With DFT (r2SCAN), we obtain for HfPdNi₂Si₄ (Pm, No. 6) ([001] axis strained uniaxially by +2.4%) a computed Eg of 0.0 eV.

Calculations on TaMo₂Se₆ (Cm, No. 8) ((001) in-plane biaxial strain of -2.4%) with OFR2 yield a N(E) within ~0.2 eV of EF of 0.437 states/eV per atom.

With DFT-PBEsol, we obtain for Cs₃MnCl₅ (I4/mcm, No. 140) a B0 of 13 GPa.

With DFT (r2SCAN), we obtain for Ti₂Ag (Cmcm, No. 63) a net magnetic moment μ of 0.3 μB/atom.

Calculations on Hf₇Mo (I4/mmm, No. 139) with LAK yield a N(E) within ~0.2 eV of EF of 1.487 states/eV per atom.

Calculations on Hf₂TiSSe₅ (P3m1, No. 156) ((0001) in-plane biaxial strain of +1.5%) with HSE06+D3 yield a lattice constant a of 3.714 Å, a c-axis length of 18.57 Å, a ρ_calc of 6.228 g cm⁻³, an average nearest-neighbor distance ⟨dNN⟩ of 2.607 Å, a minimum first-shell distance around Se of 2.582 Å and a maximum first-shell bond length around selenium of 2.667 Å.

With rSCAN, we obtain for TaRuCoPt (Pmmm, No. 47) a N(E) within ~0.2 eV of EF of 0.562 states/eV per atom and a mean carrier speed at the Fermi energy of 4.173 10⁵ m/s.

With DFT (r2SCAN), we obtain for Ru₂NiCuAl₂ (P4mm, No. 99) ([100] axis strained uniaxially by +0.5%) a N(E) within ~0.4 eV of EF of 0.819 states/eV per atom, an E_strain of 0.118 meV per atom and a tension-positive uniaxial stress of 0.712 GPa.

With hybrid DFT (HSE06), we obtain for a 2D sheet of TiSn₃Se₈ an electron affinity χ of 5.7 eV.

Calculations on RbNaPo (P4/nmm) with DFT (r2SCAN) (remark: doubtful) yield a hole eff. mass (directional harmonic avg.) of 0.968 m0.

Calculations on UFe₃B₂ (P6/mmm, No. 191) ((0001) in-plane biaxial strain of +1.5%) with SCAN+rVV10 yield a N(E) within ~0.2 eV of EF of 0.570 states/eV per atom, an E_strain of 6.843 meV per atom and an average in-plane normal stress (+ tensile, − compressive) of 8.887 GPa.

Calculations on CuGa₂PSe₂ (I4̄m2, No. 119) with SevenNet-0 (machine-learned potential) (remark: without LO-TO splitting) yield an ω_max(Γ) of 305 1/cm.

With SCAN, we obtain for La₂AgAuO₄ (P1̄, No. 2) a CBM effective mass of 0.61 m0.

With DFT (r2SCAN), we obtain for CuZnGa2 (Cmcm) (-1% biaxial strain in the (010) plane) a N(E) within ~0.2 eV of EF of 0.231 states/eV per atom, an E_strain of 1.756 meV per atom and an average in-plane normal stress (+ tensile, − compressive) of -1.819 GPa.

With HLE17, we obtain for C₈H₆S₂ (P2₁/c, No. 14) a CBM effective mass of 3.75 m0.

With MACE-MPA-0 (machine-learned potential), we obtain for Ta₂RhPt (Cmmm, No. 65) a B0 of 253 GPa.

Calculations on Pt₄In₃Sn (I4/mmm, No. 139) with hybrid DFT (HSE06) yield a computed Eg of 0.0 eV.

Calculations on ScBi₂FeO₆ (R3̄, No. 148) with DFT-PBEsol (remark: doubtful) yield a hole eff. mass (directional harmonic avg.) of 1.586 m0.

Calculations on MnZrF₆ (R3̄, No. 148) with PBE0 yield a largest local magnetic moment (spin contribution) of 4.664 μB.

With DFT-PBEsol, we obtain for SnNi₃S₄ (P4̄3m, No. 215) a wavenumber of the lowest-lying optical phonon at the Brillouin zone centre (negative if imaginary) of 83.06 1/cm.

With hybrid DFT (HSE06), we obtain for NaCu2VS4 (P-42m) (+2.4% uniaxial strain along [110]) an average lateral strain of -0.636 %.

Calculations on LaMnIn5 (P4/mmm) (+1% biaxial strain in the (100) plane) with DFT-PBEsol yield a net magnetic moment μ of 0.4 μB/atom.

Calculations on tetragonal YSi₂ ((001) in-plane biaxial strain of +1.2%) with r²SCAN+D3(BJ) yield a N(E) within ~0.2 eV of EF of 0.432 states/eV per atom, an E_strain of 1.574 meV per atom and an average in-plane normal stress (+ tensile, − compressive) of 0.824 GPa.

With MACE-MPA-0 (machine-learned potential), we obtain for SrTaNiAs2 (I-4m2) an elastic stiffness constant C44 of 13.90 GPa, a Voigt-Reuss-Hill Poisson ratio ν_VRH of 0.350, a longitudinal sound velocity vl (polycrystalline) of 3.724 km s⁻¹, a vt (polycrystal) of 1.788 km s⁻¹ and a ΘD (elastic) of 215.8 K.